With HSE06 ΔSCF on r2SCAN+rVV10 geometries, we obtain for a surface O atom (bonded to Si, and to V of the adsorbate; 0.3 Å below the adsorbate-free surface's top heavy atom) beside the adsorbed product of the step O-H* + VO(OiPr)3 → O-V(OH)(OiPr)3* on OH-terminated α-cristobalite SiO2(101) bearing 4.9 single Si–OH groups per square nanometer (adsorbate coverage of 0.61 per nm²) (remark: its lab check passed, but had no case like this; the product may have lower forms) an E_B(O 1s) (adsorbate-free surface E_vac = 0, calibrated to one experimental line) of 536.66 eV and an O 1s CLS relative to the substrate component of -1.30 eV.
With HSE06 ΔSCF on r2SCAN+rVV10 geometries, we obtain for a surface O atom (bonded to H and 2 Al, and to Hf of the adsorbate; donating 2 H bonds to O; 0.1 Å above the adsorbate-free surface's top heavy atom) beside the adsorbed product of the step O-H* + HfI4 → O-HfI3* + HI on hydroxylated α-Al2O3(0001) termination with 15.3 μ-OH/nm² (adsorbate coverage of 0.73 per nm²) (remark: its lab check passed, but had no case like this; the product may have lower forms) an E_B(O 1s) (adsorbate-free surface E_vac = 0, calibrated to one experimental line) of 535.92 eV and an O 1s CLS relative to the substrate component of 1.77 eV.
With PBEsol ΔSCF on r2SCAN+rVV10 geometries, we obtain for a surface O atom (bonded to 2 Zr, and to Hf of the adsorbate; level with the adsorbate-free surface's top heavy atom; one of 2 alike) beside reacted Hf(NMe2)4 (turned into C8H26HfN4 (with H2 from the slab, on O)) on hydroxylated (001) face of monoclinic-phase ZrO2 bearing 7.5 bridging OH groups per square nanometer (adsorbate coverage of 0.93 per nm²) (remark: its lab check passed, but had no case like this; other products may be lower) an E_B(O 1s) (adsorbate-free surface E_vac = 0, calibrated to one experimental line) of 534.68 eV and an O 1s CLS relative to the substrate component of -0.45 eV.
Calculations on a surface O atom (bonded to H and Hf, and to Zn of the adsorbate; 0.2 Å below the adsorbate-free surface's top heavy atom) beside the adsorbed product of the step O-H* + ZnEt2 → O-ZnEt* + C2H6 on hydroxylated monoclinic HfO2(-111), with 2.3 terminal OH, 2.3 bridging OH and 2.3 H2O per nm² (coverage 0.76 per nm²) with r2SCAN ΔSCF on r2SCAN+rVV10 geometries (remark: its lab check passed, but had no case like this; the product may have lower forms) yield an E_B(O 1s) (adsorbate-free surface E_vac = 0, calibrated to one experimental line) of 536.32 eV, an O 1s CLS relative to the substrate component of 1.58 eV, an initial-state part of BE(O 1s) − BE(substrate O 1s) of 0.58 eV and an O 1s core-level shift from the substrate line (final-state part only) of 1.00 eV.
Calculations on a surface O atom (bonded to H and 2 La, and to Si of the adsorbate; donating an H bond to O; 0.2 Å above the adsorbate-free surface's top heavy atom) beside the adsorbed product of the step O-H* + Si2Cl6 → O-Si(SiCl3)Cl2* + HCl (SiCl3 = trichlorosilyl) on hydroxyl-terminated hexagonal La2O3(0001) with a surface OH density of 10.0 nm⁻² (adsorbate coverage of 0.83 per nm²) with PBEsol ΔSCF on r2SCAN+rVV10 geometries (remark: its lab check passed, but had no case like this; one of several forms of this termination; the surface is metastable, as it has a lower form; the product may have lower forms; a little less sure, as it converged slowly) yield an E_B(O 1s) (adsorbate-free surface E_vac = 0, calibrated to one experimental line) of 535.31 eV.
Calculations on a surface O atom (bonded to Ga and In, and to Hf of the adsorbate; 0.4 Å below the adsorbate-free surface's top heavy atom) beside reacted Hf(NEtMe)4 (turned into C12H33HfN4 (with H from the slab, on Ga and O)) on OH-terminated amorphous InGaZnO4 (6.9 OH nm⁻²) (adsorbate coverage of 0.43 per nm²) with r2SCAN ΔSCF on r2SCAN+rVV10 geometries (remark: its lab check passed, but had no case like this; one small patch, and a learned potential made the glass; the surface is metastable, as it has a lower form; other products may be lower) yield an E_B(O 1s) (adsorbate-free surface E_vac = 0, calibrated to one experimental line) of 534.54 eV, an O 1s CLS relative to the substrate component of 0.00 eV, an initial-state part of BE(O 1s) − BE(substrate O 1s) of -0.25 eV and an O 1s core-level shift from the substrate line (final-state part only) of 0.25 eV.
Calculations on an O atom (bonded to 2 Hf at 1.89 to 2.12 Å and 1 Ta at 2.22 Å; 3.1 Å from the defect's centre; 2.0 Å into the monoclinic HfO2(001) from the electrode's outer plane) at Cl on O's site (2.2 Å into the monoclinic HfO2(001) from the electrode's outer plane) in a stack of monoclinic HfO2(001) between TaN(001) electrodes with r2SCAN ΔSCF (remark: atoms' shifts narrowly missed their lab check; one small model of the interface; the stack has a lower, rebuilt form; the oxide's binding energies are probably too high) yield an O 1s BE (vs. E_F, calibrated to one measured line) of 531.72 eV.
With PBEsol ΔSCF on r2SCAN+rVV10 geometries, we obtain for a surface O atom (bonded to Zn, and to Si of the adsorbate; accepting 2 H bonds from O; 0.1 Å above the adsorbate-free surface's top heavy atom) beside the adsorbed product of the step O-H* + SiH2(NEt2)2 → O-SiH2(NEt2)* + HNEt2 on hydroxylated wurtzite ZnO(10-10) with 3.0 on-top OH, 3.0 μ-OH and 3.0 H2O per square nanometre (adsorbate coverage of 0.75 per nm²) (remark: its lab check passed, but had no case like this; the product may have lower forms) an E_B(O 1s) (adsorbate-free surface E_vac = 0, calibrated to one experimental line) of 535.32 eV and an O 1s CLS relative to the substrate component of 0.27 eV.
Calculations on an O atom (bonded to C, and to 2 W of the surface; one of 2 alike) of intact adsorbed CoCp(CO)2 on uncovered (110) face of tungsten (adsorbate coverage of 0.88 per nm²) with r2SCAN ΔSCF on r2SCAN+rVV10 geometries (remark: its lab check passed, but had no case like this; at best metastable, as a reacted form is lower) yield an O 1s core-level binding energy relative to E_F (calibrated against one experimental peak) of 531.27 eV.
With r2SCAN ΔSCF on r2SCAN+rVV10 geometries, we obtain for an O atom (in C6O5W; bonded to C, and to Ti of the surface; one of 2 alike) of reacted W(CO)6 (split into C6O5W (on Si and Ti) and O (on Si and Ti)) on clean C54 TiSi2(001) surface (adsorbate coverage of 0.64 per nm²) (remark: its lab check passed, but had no case like this; the thin slab distorts; the surface is metastable, as it has a lower form; other products may be lower) an O 1s core-level binding energy relative to E_F (calibrated against one experimental peak) of 533.09 eV.
Calculations on an O atom (bonded to C and Hf, and to Mo of the surface; one of 3 alike) of intact adsorbed Hf(OtBu)4 on bare Mo(110) (coverage 0.65 per nm²) with PBEsol ΔSCF on r2SCAN+rVV10 geometries (remark: its lab check passed, but had no case like this) yield an O 1s core-level binding energy relative to E_F (calibrated against one experimental peak) of 531.41 eV.
Calculations on an O atom (bonded to 1 Al at 1.90 Å and 2 Hf at 2.00 to 2.12 Å; 2.7 Å from the defect's centre; 1.9 Å into the monoclinic HfO2(001) from the electrode's outer plane) at a Ti vacancy (in the electrode's outer plane) in a stack of Ti3AlC(001)/m-HfO2(001)/Ti3AlC(001) stack with LAK ΔSCF on r2SCAN geometries (remark: atoms' shifts narrowly missed their lab check; one small model of the interface; atoms move off their sites; the stack's own moments are left out; the oxide's binding energies are probably too high) yield an O 1s BE (vs. E_F, calibrated to one measured line) of 531.24 eV.
Calculations on an O atom (in C5H7O2; bonded to C, and to Y of the surface; accepting an H bond from O) of reacted acetylacetone (enol) (split into C5H7O2 (on Y) and H (on O)) on hydroxylated (111) surface of bixbyite-type Y2O3 with a bridging OH coverage of 3.1 nm⁻² (adsorbate coverage of 0.52 per nm²) with HSE06 ΔSCF on r2SCAN+rVV10 geometries (remark: its lab check passed, but had no case like this; other products may be lower) yield an E_B(O 1s) (adsorbate-free surface E_vac = 0, calibrated to one experimental line) of 535.67 eV and an O 1s CLS relative to the substrate component of 2.87 eV.
Calculations on an O atom (bonded to H and C, and to Si of the surface) of intact adsorbed iPrOH on clean Si0.5Ge0.5(100)-p(2×2) with buckled dimers (adsorbate coverage of 0.82 per nm²) with HSE06 ΔSCF on r2SCAN+rVV10 geometries (remark: one random arrangement of the alloy) yield an E_B(O 1s) (adsorbate-free surface E_vac = 0, calibrated to one experimental line) of 539.29 eV.
With HSE06 ΔSCF on r2SCAN+rVV10 geometries, we obtain for a surface O atom (bonded to 2 H and 3 Mg; donating 2 H bonds to O; 0.3 Å above the adsorbate-free surface's top heavy atom) beside reacted WF6 (split into F5OW (with O from the slab, with no bond to the surface) and F (on Mg)) on hydroxylated MgO(111) surface with 13.1 bridging OH groups per nm² (adsorbate coverage of 1.09 per nm²) (remark: its lab check passed, but had no case like this; other products may be lower) an E_B(O 1s) (adsorbate-free surface E_vac = 0, calibrated to one experimental line) of 536.37 eV and an O 1s CLS relative to the substrate component of 4.28 eV.
With r2SCAN ΔSCF on r2SCAN+rVV10 geometries, we obtain for an O atom (bonded to C; O-C 1.14 Å; one of 3 alike) of intact adsorbed dicobalt hexacarbonyl tert-butylacetylene on bare NiSi(010), in the setting Pnma, whose b is the shortest axis (coverage 0.44 per nm²) (remark: its lab check passed, but had no case like this; the thin slab distorts; the surface is metastable, as it has a lower form; partly dissociated, with a bond stretched by over 18%; a bond of the surface opens; a charge-transfer final state, so the main line may lie higher) an O 1s core-level binding energy relative to E_F (calibrated against one experimental peak) of 532.79 eV.
Calculations on an O atom (in HI2OTi; bonded to H and Ti, and to Ti of the surface; donating an H bond to O) of the adsorbed product of the step O-TiI3* + H2O → O-TiI2(OH)* + HI (earlier: TiI4 binds at O-H and loses I as HI) on anatase TiO2(001) hydroxylated to 4.7 terminal OH groups/nm² (adsorbate coverage of 0.78 per nm²) with PBEsol ΔSCF on r2SCAN+rVV10 geometries (remark: its lab check passed, but had no case like this; the real surface's full reconstruction is left out; the product may have lower forms) yield an E_B(O 1s) (adsorbate-free surface E_vac = 0, calibrated to one experimental line) of 536.46 eV and an O 1s CLS relative to the substrate component of 0.77 eV.
Calculations on an O atom (bonded to H and C, and to Ga of the surface; donating an H bond to O) of intact adsorbed MeOH on clean β-Ga2O3(010) surface (adsorbate coverage of 0.73 per nm²) with PBEsol ΔSCF on r2SCAN+rVV10 geometries (remark: its lab check passed, but had no case like this; the surface is metastable, as it has a lower form) yield an E_B(O 1s) (adsorbate-free surface E_vac = 0, calibrated to one experimental line) of 539.02 eV and an O 1s CLS relative to the substrate component of 2.60 eV.
With r2SCAN ΔSCF on r2SCAN+rVV10 geometries, we obtain for a surface O atom (bonded to Si, and to Mo of the adsorbate; accepting an H bond from N; level with the adsorbate-free surface's top heavy atom) beside intact adsorbed MoF6 on β-Si3N4(0001) with 6.0 OH and 6.0 NH per nm² (coverage 0.67 per nm²) (remark: its lab check passed, but had no case like this; the surface is metastable, as it has a lower form; a bond of the surface opens) an E_B(O 1s) (adsorbate-free surface E_vac = 0, calibrated to one experimental line) of 537.15 eV.
With r2SCAN ΔSCF on r2SCAN+rVV10 geometries, we obtain for an O atom (bonded to 2 O) of intact adsorbed O3 on bare GaN(10-10) surface (adsorbate coverage of 1.01 per nm²) (remark: its lab check passed, but had no case like this; at best metastable, as a reacted form is lower; less sure, as electrons probably drifted into a level that the hole pulls down) an E_B(O 1s) (adsorbate-free surface E_vac = 0, calibrated to one experimental line) of 538.30 eV.
With HSE06 ΔSCF on r2SCAN+rVV10 geometries, we obtain for an O atom (in C9H21O3Ti; bonded to C and Ti; one of 3 alike) of the adsorbed product of the step O-H* + Ti(OiPr)4 → O-Ti(OiPr)3* + iPrOH on (OH + H)/Ge(100)-(2×1) (one pair per dimer, all OH on one side of the row) (adsorbate coverage of 0.78 per nm²) (remark: its lab check passed, but had no case like this; the product may have lower forms) an E_B(O 1s) (adsorbate-free surface E_vac = 0, calibrated to one experimental line) of 535.84 eV.
With PBEsol ΔSCF on r2SCAN geometries, we obtain for an O atom (bonded to 1 Ti at 1.95 Å and 2 Zr at 1.99 to 2.49 Å; 2.8 Å from the defect's centre; 2.0 Å into the monoclinic ZrO2(010) from the electrode's outer plane) at F on N's site (in the electrode's outer plane) in a stack of MIM structure with a monoclinic ZrO2(010) dielectric, TiN(001) electrodes and 5.5 × 10¹⁴ cm⁻² of excess O (remark: atoms' shifts narrowly missed their lab check; one small model of the interface; the oxide's binding energies are probably too high) an O 1s BE (vs. E_F, calibrated to one measured line) of 529.79 eV.
With RPBE ΔSCF on r2SCAN+rVV10 geometries, we obtain for an O atom (bonded to Ru, and to Pd of the surface; one of 3 alike) of intact adsorbed RuO4 on uncovered (111) face of palladium (adsorbate coverage of 0.95 per nm²) (remark: its lab check passed, but had no case like this) an O 1s core-level binding energy relative to E_F (calibrated against one experimental peak) of 529.66 eV.
With PBEsol ΔSCF on r2SCAN+rVV10 geometries, we obtain for an O atom (in C5O5W; bonded to C; one of 2 alike) of reacted W(CO)6 (split into C5O5W (on Ta) and CO (on Ta)) on uncovered (110) face of tantalum (adsorbate coverage of 0.81 per nm²) (remark: its lab check passed, but had no case like this; other products may be lower; a charge-transfer final state, so the main line may lie higher) an O 1s core-level binding energy relative to E_F (calibrated against one experimental peak) of 532.25 eV.
With PBEsol ΔSCF on r2SCAN+rVV10 geometries, we obtain for an O atom (in a molecule with no bond to the surface; bonded to C and Al) of intact adsorbed AlMe2(OiPr) on H-covered Ru(0001) (θ = 1 ML, fcc sites) (adsorbate coverage of 0.99 per nm²) (remark: its lab check passed, but had no case like this; at best metastable, as a reacted form is lower) an O 1s core-level binding energy relative to E_F (calibrated against one experimental peak) of 530.47 eV.
With HSE06 ΔSCF on r2SCAN+rVV10 geometries, we obtain for an O atom (bonded to N of the surface) of reacted O2 (split into O (on N) and O (on Si)) on NH2-, OH- and NH-terminated amorphous Si2N2O (1.7, 3.4 and 3.4 per nm², respectively) (adsorbate coverage of 0.85 per nm²) (remark: its lab check passed, but had no case like this; one small patch, and a learned potential made the glass; the surface is metastable, as it has a lower form; other products may be lower; less sure, as electrons probably drifted into a level that the hole pulls down) an E_B(O 1s) (adsorbate-free surface E_vac = 0, calibrated to one experimental line) of 538.31 eV and an O 1s CLS relative to the substrate component of 1.99 eV.
Calculations on a surface O atom (bonded to 3 Cu, and to Si of the adsorbate; 0.2 Å above the adsorbate-free surface's top heavy atom) beside reacted Si2Cl6 (split into Cl4Si2 (on Cu and O) and 2 × Cl (on Cu)) on bare Cu2O(111) surface (adsorbate coverage of 0.81 per nm²) with PBEsol ΔSCF on r2SCAN+rVV10 geometries (remark: its lab check passed, but had no case like this; another termination may be more stable; the surface is metastable, as it has a lower form; other products may be lower) yield an E_B(O 1s) (adsorbate-free surface E_vac = 0, calibrated to one experimental line) of 536.77 eV and an O 1s CLS relative to the substrate component of 0.77 eV.